First-principles data

According to BEEF-vdW on rev-vdW-DF2 geometries, an ordered monolayer of the sulfonic acid C18H38O3S (R-SO3H → RSO3* + H*, R = octadecyl, H* on a surface anion) on bare wurtzite ZnO(10-10) (remark: not checked against measurements; a small difference, which magnifies errors) has a differential reaction energy per molecule from 2.39 to 2.98 molecules/nm² (negative = favorable) of -4.0 eV and a differential reaction energy per molecule from 2.98 to 3.98 molecules/nm² (negative = favorable) of -2.9 eV. At the BEEF-vdW on rev-vdW-DF2 geometries level, an ordered monolayer of the carboxylic acid C9H18O2 (R-COOH → RCOO* + H*, R = octyl, H* on a surface anion) on uncovered (110) surface of GeO2 with the rutile structure (remark: not checked against measurements; sensitive to the slab's thickness; a small difference, which magnifies errors) shows a differential reaction energy per molecule from 2.80 to 3.74 molecules/nm² (negative = favorable) of -2.0 eV. According to BEEF-vdW on rev-vdW-DF2 geometries, an ordered monolayer of the amine C10H6F17N (R-NH2 → RNH2*, R = 1H,1H,2H,2H-perfluorodecyl) on (110) face of bare tantalum (remark: not checked against measurements; a small difference, which magnifies errors) has a differential reaction energy per molecule from 2.61 to 3.26 molecules/nm² (negative = favorable) of -1.5 eV and a differential reaction energy per molecule from 3.26 to 3.72 molecules/nm² (negative = favorable) of -1.6 eV. According to r²SCAN+rVV10 on rev-vdW-DF2 geometries, an ordered monolayer of the phosphonic acid C12H27O3P (R-PO(OH)2 → RPO3H* + H*, R = dodecyl, H* on a surface anion) on bare rutile SnO2(110) (remark: not checked against measurements; sensitive to the slab's thickness; a small difference, which magnifies errors; at one density or more, not every molecule is bonded to the surface; at one density or more, a proton has passed between the heads, so the equation gives their average form) has a differential reaction energy per molecule from 3.11 to 4.66 molecules/nm² (negative = favorable) of -2.2 eV. According to optB88-vdW on rev-vdW-DF2 geometries, an ordered monolayer of the phosphonic acid C11H23O3P (R-PO(OH)2 → RPO3H* + ½ H2, R = undec-10-enyl) on adsorbate-free TiN(100) (remark: not checked against measurements; a small difference, which magnifies errors) has a differential reaction energy per molecule from 3.20 to 3.74 molecules/nm² (negative = favorable) of -5.2 eV and a differential reaction energy per molecule from 3.74 to 4.48 molecules/nm² (negative = favorable) of -4.1 eV. According to optB88-vdW on rev-vdW-DF2 geometries, an ordered monolayer of the phosphonic acid C18H39O3P (R-PO(OH)2 → RPO3H* + ½ H2, R = octadecyl) on clean Ta-terminated θ-TaN(0001) (remark: not checked against measurements; the uncoated surface has a lower, rebuilt form; a small difference, which magnifies errors; at one density or more, a head's P has sunk onto the metal, so it's no plain phosphonate; at one density or more, a packing that reacted further is lower, so the layer may not last; at one density or more, a proton has passed between the heads, so the equation gives their average form) has a differential reaction energy per molecule from 3.36 to 3.84 molecules/nm² (negative = favorable) of -8.4 eV and a differential reaction energy per molecule from 3.84 to 4.48 molecules/nm² (negative = favorable) of -4.3 eV. At the optB88-vdW on rev-vdW-DF2 geometries level, an ordered monolayer of the carboxylic acid C7HF5O2 (R-COOH → RCOO* + H*, R = pentafluorophenyl, H* on a surface anion) on adsorbate-free anatase TiO2(101) (remark: not checked against measurements; a small difference, which magnifies errors) shows a differential reaction energy per molecule from 2.07 to 2.58 molecules/nm² (negative = favorable) of -2.6 eV and a differential reaction energy per molecule from 2.58 to 3.45 molecules/nm² (negative = favorable) of -2.0 eV. At the r²SCAN+rVV10 on rev-vdW-DF2 geometries level, an ordered monolayer of the phosphonic acid C18H39O3P (R-PO(OH)2 → RPO3H* + ½ H2, R = octadecyl) on (111) face of bare platinum (remark: not checked against measurements; a small difference, which magnifies errors) shows a differential reaction energy per molecule from 3.75 to 4.28 molecules/nm² (negative = favorable) of -1.2 eV.